Q: What does PBE0-D3(BJ)/SMD//B3LYP-D4 give for the aqueous cleavage of the Si-O bond of Si(OH)2-O in the ring Si(OH)2O(SiH2O)3 (a cluster model of SiO2) by HF with HCl (3 further explicit waters, etchant at 1 mol/L, its parts already together, associative path) (remark: this method missed its lab check)?
A: The ΔGRC relative to isolated reactants (T = 25 °C) is 16.6 kJ mol⁻¹, the free energy of TS1 with respect to the isolated reactants at 25 °C (Si–F formation with 3 H transfers) is 59.8 kJ mol⁻¹, the free-energy difference at 25 °C (first intermediate, an adduct, minus separated reactants) is 24.6 kJ mol⁻¹, the G(TS2) − G(separated reactants) for H transfer at 25 °C is 60.0 kJ mol⁻¹, the Gibbs free energy change from the separated reactants to the second intermediate, an adduct, at 25 °C is 49.6 kJ mol⁻¹ and the relative free energy ΔG of the adduct INT3 at 25 °C with the separated reactants as reference is 47.4 kJ mol⁻¹.

Q: What does ωB97M-V/C-PCM//B3LYP-D4 give for Si–Si bond cleavage in the silicon cluster model SiH3-SiH3 by HF in water (plus 2 explicit H2O, etchant conc. 1 M, proceeding associatively) (remark: this method missed its lab check)?
A: The ΔGRC relative to isolated reactants (T = 25 °C) is 33.8 kJ mol⁻¹, the free energy of TS1 with respect to the isolated reactants at 25 °C (Si–F formation with 2 H transfers) is 137.0 kJ mol⁻¹, the Gibbs free energy of the intermediate (adduct) relative to the separated reactants at 25 °C is 131.6 kJ mol⁻¹, the free energy of the second transition state (Si–Si bond breaking with hydrogen transfer) with respect to the isolated reactants at 25 °C is 135.1 kJ mol⁻¹ and the G_rel of the product complex (25 °C, reference: infinitely separated reactants) is -65.0 kJ mol⁻¹.

Task: estimate the PBE0-D3(BJ)/SMD//B3LYP-D4 result for the aqueous cleavage of the Si-N bond of SiCl(OH)2-NHSiH3 (a cluster model of nitride with leftover Cl) by HF2⁻ with NH4⁺ (3 extra explicit H2O, [preassociated etchant] = 1 M, associative mechanism) (remark: this method missed its lab check).
Answer: ΔGRC relative to isolated reactants (T = 25 °C) 7.6 kJ mol⁻¹, Gibbs free energy of the first transition state (Si-F bond formation and H transfer) relative to the separated reactants at 25 °C 44.0 kJ mol⁻¹, free-energy difference at 25 °C (first intermediate, an adduct, minus separated reactants) 8.6 kJ mol⁻¹, free energy of the second transition state (2 hydrogen transfers) with respect to the isolated reactants at 25 °C 18.8 kJ mol⁻¹, Gibbs free energy change from the separated reactants to the second intermediate, an adduct, at 25 °C -2.0 kJ mol⁻¹ and relative Gibbs energy of TS3 (Si-N scission, 25 °C, separated reactants = 0) 8.4 kJ mol⁻¹

Q: What does ωB97M-V/C-PCM//B3LYP-D4 give for the H3PO4-assisted attack of water on SiF3-OHf(OH)3 (a cluster representing hafnium silicate) that breaks the Si–O bond in aqueous solution (plus 3 explicit H2O, etchant conc. 1 M, proceeding associatively) (remark: this method missed its lab check; includes the metal's uptake of water; the metal may hold too few waters; forms with a further bridge, which can be much lower, were left out)?
A: The ΔGRC relative to isolated reactants (T = 25 °C) is -53.2 kJ mol⁻¹, the free energy of TS1 with respect to the isolated reactants at 25 °C (Si–O formation with 2 H transfers) is -48.3 kJ mol⁻¹, the free-energy difference at 25 °C (first intermediate, an adduct, minus separated reactants) is -64.5 kJ mol⁻¹, the Gibbs free energy change from the separated reactants to the second intermediate, an adduct, at 25 °C is -32.9 kJ mol⁻¹, the free energy of the Si–O bond-forming transition state TS3 relative to the isolated reactants at 25 °C is -33.3 kJ mol⁻¹ and the relative free energy ΔG of the adduct INT3 at 25 °C with the separated reactants as reference is -55.2 kJ mol⁻¹.

Q: What does ωB97M-V/SMD//B3LYP-D4 give for the aqueous cleavage of the Si-N bond of Si(NH2)(OH)2-NHSiH3 (a cluster model of silicon nitride) by HF2⁻ with NH4⁺ (3 further explicit waters, etchant at 1 mol/L, its parts already together, associative path) (remark: this method missed its lab check)?
A: The ΔGRC relative to isolated reactants (T = 25 °C) is -0.3 kJ mol⁻¹, the relative Gibbs energy of TS1 (Si-F formation, 25 °C, separated reactants taken as zero) is 23.8 kJ mol⁻¹, the free-energy difference at 25 °C (first intermediate, an adduct, minus separated reactants) is -30.9 kJ mol⁻¹, the G(TS2) − G(separated reactants) for H transfer at 25 °C is 21.5 kJ mol⁻¹, the Gibbs free energy change from the separated reactants to the second intermediate, an adduct, at 25 °C is -7.5 kJ mol⁻¹ and the Gibbs energy ΔG of transition state 3 (hydrogen transfer step) with respect to infinitely separated reactants at 25 °C is 9.0 kJ mol⁻¹.

Task: estimate the DLPNO-CCSD(T)/CBS//B3LYP-D4 plus ωB97M-V/SMD solvation result for OH⁻ attack on a Si(OSiH3)F2-OSiH3 cluster representing SiO2 with Si–O bond rupture in aqueous medium (1 extra explicit H2O, 1 M etchant, associative mechanism) (remark: this method missed its lab check; with so few waters the separated reactants lie too high, so the etchant seems too reactive).
Answer: ΔGRC relative to isolated reactants (T = 25 °C) 27.6 kJ mol⁻¹, Gibbs free energy of the intermediate (adduct) relative to the separated reactants at 25 °C -78.3 kJ mol⁻¹, relative Gibbs energy of TS2 (Si-O cleavage and H transfer, 25 °C, separated reactants = 0) -15.0 kJ mol⁻¹ and G_rel of the product complex (25 °C, reference: infinitely separated reactants) -67.5 kJ mol⁻¹

Q: What does PBE0-D3(BJ)/SMD//B3LYP-D4 give for the reaction of the silicon oxynitride model cluster Si(OH)3-OSi(NH2)3 with HF and H3O⁺ in water to break the Si–O bond (3 extra explicit H2O, [preassociated etchant] = 1 M, associative mechanism) (remark: this method missed its lab check)?
A: The ΔGRC relative to isolated reactants (T = 25 °C) is -42.9 kJ mol⁻¹, the relative Gibbs energy of TS1 (Si-F formation, 25 °C, separated reactants taken as zero) is -0.5 kJ mol⁻¹, the Gibbs free energy of the intermediate (adduct) relative to the separated reactants at 25 °C is -33.7 kJ mol⁻¹, the relative Gibbs energy of TS2 (Si-O cleavage and H transfer, 25 °C, separated reactants = 0) is -8.1 kJ mol⁻¹ and the G_rel of the product complex (25 °C, reference: infinitely separated reactants) is -48.1 kJ mol⁻¹.

Q: What does LC-ωPBE-D3(BJ)/SMD//B3LYP-D4 give for the aqueous cleavage of the Si-Cl bond of Si(SiH3)3-Cl (a cluster model of silicon after a halogen's etch) by water (6 further explicit waters, in pure water, direct path with no adduct) (remark: this method missed its lab check)?
A: The ΔGRC relative to isolated reactants (T = 25 °C) is 23.5 kJ mol⁻¹, the Gibbs energy of activation Δ‡G at 25 °C referenced to the separated reactants (Si–O bond making, Si–Cl bond breaking, hydrogen transfer) is 31.1 kJ mol⁻¹ and the G_rel of the product complex (25 °C, reference: infinitely separated reactants) is 0.3 kJ mol⁻¹.

Task: estimate the r2SCAN-D4/SMD//B3LYP-D4 result for the aqueous cleavage of the Si-Si bond of Si(SiH3)(OH)2-SiH3 (a cluster model of silicon) by HF (6 further explicit waters, etchant at 1 mol/L, associative path) (remark: this method missed its lab check).
Answer: ΔGRC relative to isolated reactants (T = 25 °C) 8.9 kJ mol⁻¹, relative Gibbs energy of TS1 (Si-F formation, 25 °C, separated reactants taken as zero) 48.4 kJ mol⁻¹, free-energy difference at 25 °C (first intermediate, an adduct, minus separated reactants) 38.7 kJ mol⁻¹, relative Gibbs energy ΔG of INT2 (bond cleaved, incoming group bound to the central atom, 25 °C, separated reactants as zero) 38.6 kJ mol⁻¹ and G_rel of the product complex (25 °C, reference: infinitely separated reactants) -105.9 kJ mol⁻¹

Task: estimate the LC-ωPBE-D3(BJ)/SMD//B3LYP-D4 result for HF2⁻ attack on a Sn(OH)2F-OSn(OH)3 cluster representing SnO2 with Sn–O bond rupture in aqueous medium (3 additional explicit water molecules, 1 M etchant, pathway in which the metal first binds the incoming group) (remark: this method missed its lab check; includes the metal's uptake of water; the metal may hold too few waters; forms with a further bridge, which can be much lower, were left out).
Answer: ΔGRC relative to isolated reactants (T = 25 °C) -99.8 kJ mol⁻¹, Gibbs free energy of the first transition state (Sn-F bond formation and H transfer) relative to the separated reactants at 25 °C -81.5 kJ mol⁻¹, relative Gibbs energy of intermediate 1 (bond intact, new group other than H2O on the metal center, 25 °C, separated reactants = 0) -129.0 kJ mol⁻¹, ΔG(TS2, Sn–F formation + H transfer) vs. separated reactants at 25 °C -88.1 kJ mol⁻¹, relative Gibbs energy ΔG of INT2 (bond uncleaved, incoming non-water group bound to the metal, 25 °C, separated reactants as zero) -166.9 kJ mol⁻¹ and Gibbs energy of the third transition state relative to the separated reactants (Sn-O forms and Sn-O breaks, 25 °C) -80.8 kJ/mol

Task: estimate the LC-ωPBE-D3(BJ)/SMD//B3LYP-D4 result for H2PO4⁻-induced Si–N scission of Si(OSiH3)(NH2)2-NHSiH3 (SiON cluster model) in water (plus 3 explicit H2O, etchant conc. 1 M, proceeding associatively) (remark: this method missed its lab check).
Answer: ΔGRC relative to isolated reactants (T = 25 °C) 11.5 kJ mol⁻¹, relative Gibbs energy of TS1 (Si-O formation, 25 °C, separated reactants taken as zero) 28.0 kJ mol⁻¹, free-energy difference at 25 °C (first intermediate, an adduct, minus separated reactants) -28.1 kJ mol⁻¹, G(TS2) − G(separated reactants) for H transfer at 25 °C -6.5 kJ mol⁻¹, Gibbs free energy change from the separated reactants to the second intermediate, an adduct, at 25 °C -18.8 kJ mol⁻¹ and relative Gibbs energy of TS3 (Si-N scission, 25 °C, separated reactants = 0) 6.6 kJ mol⁻¹

Q: What does ωB97M-V/C-PCM//B3LYP-D4 give for the aqueous oxidation of the Ge-Si bond of GeH3-SiH3 (a cluster model of SiGe) by H2O2 with F⁻ (3 further explicit waters, etchant at 1 mol/L, its parts already together, multistep oxidation) (remark: this method missed its lab check)?
A: The ΔGRC relative to isolated reactants (T = 25 °C) is 34.2 kJ mol⁻¹, the relative Gibbs energy of TS1 (Si-F formation, 25 °C, separated reactants taken as zero) is 45.5 kJ mol⁻¹, the G(INT1) − G(separated reactants) at 25 °C with the bond intact is 38.0 kJ mol⁻¹, the ΔG(INT2) vs. separated reactants (bond broken, site left vacant, 25 °C) is 46.2 kJ mol⁻¹, the ΔG_IM3 relative to the separated reactants, broken bond left unreplaced, 25 °C is 41.6 kJ mol⁻¹ and the Gibbs energy of the fourth transition state relative to the separated reactants (Ge-O forms and O-O breaks, 25 °C) is 90.0 kJ/mol.

Task: estimate the ωB97M-V/C-PCM//B3LYP-D4 result for the aqueous cleavage of the Si-O bond of Si(OH)2F-OSi(OH)3 (a cluster model of SiO2) by acid hydrolysis with H3O⁺ (2 further explicit waters, etchant at 1 mol/L, associative path) (remark: this method missed its lab check; probably too high, as the hydronium must stay beside the bond).
Answer: ΔGRC relative to isolated reactants (T = 25 °C) 23.3 kJ mol⁻¹, relative Gibbs energy of TS1 (Si-O formation, 25 °C, separated reactants taken as zero) 60.3 kJ mol⁻¹, free-energy difference at 25 °C (first intermediate, an adduct, minus separated reactants) 56.6 kJ mol⁻¹, G(TS2) − G(separated reactants) for H transfer at 25 °C 88.2 kJ mol⁻¹, Gibbs free energy change from the separated reactants to the second intermediate, an adduct, at 25 °C 79.0 kJ mol⁻¹ and G_rel of the product complex (25 °C, reference: infinitely separated reactants) 50.8 kJ mol⁻¹

Task: estimate the LC-ωPBE-D3(BJ)/SMD//B3LYP-D4 result for the aqueous cleavage of the Si-O bond of Si(OSiH3)2(SiH3)-OSiH3 (a cluster model of silicon's native oxide) by H3PO4 (plus 3 explicit H2O, etchant conc. 1 M, proceeding associatively) (remark: this method missed its lab check).
Answer: ΔGRC relative to isolated reactants (T = 25 °C) 31.7 kJ mol⁻¹, relative Gibbs energy of TS1 (Si-O formation, 25 °C, separated reactants taken as zero) 73.7 kJ mol⁻¹, Gibbs free energy of the intermediate (adduct) relative to the separated reactants at 25 °C 71.9 kJ mol⁻¹ and G_rel of the product complex (25 °C, reference: infinitely separated reactants) 32.0 kJ mol⁻¹

Task: estimate the ωB97M-V/SMD//B3LYP-D4 result for the aqueous cleavage of the Si-Ge bond of Si(GeH3)3-GeH3 (a cluster model of SiGe) by water (helped by H3PO4) (3 further explicit waters, etchant at 1 mol/L, direct path with no adduct) (remark: this method missed its lab check).
Answer: ΔGRC relative to isolated reactants (T = 25 °C) 34.8 kJ mol⁻¹, Gibbs free energy of the intermediate (bond cleaved, new group on the central atom) relative to the separated reactants at 25 °C 130.2 kJ mol⁻¹, free energy of the second transition state (2 hydrogen transfers) with respect to the isolated reactants at 25 °C 133.6 kJ mol⁻¹ and G_rel of the product complex (25 °C, reference: infinitely separated reactants) -0.2 kJ mol⁻¹

Task: estimate the ωB97M-V/SMD//B3LYP-D4 result for the aqueous cleavage of the In-As bond of In(OH)2(H2O)-AsH2 (a cluster model of InAs) by water (no further explicit waters, etchant at 1 mol/L, hydrolysis) (remark: this method missed its lab check; includes the metal's uptake of water; the metal may hold too few waters).
Answer: ΔGRC relative to isolated reactants (T = 25 °C) 4.9 kJ mol⁻¹, Gibbs energy of the first transition state relative to the separated reactants, 2 H transfers, 25 °C 116.8 kJ mol⁻¹, G_INT − ΣG(isolated reactants) at 25 °C for the intact-bond intermediate with nothing new on the metal apart from water 52.1 kJ mol⁻¹ and G_rel of the product complex (25 °C, reference: infinitely separated reactants) 65.1 kJ mol⁻¹